Simulation summary

- UCrS3 in Pnma: HSE calculated Eg 0.35 eV
- Tl2Cu(SeO4)2·6H2O in P21/c: HSE calculated Eg 4.23 eV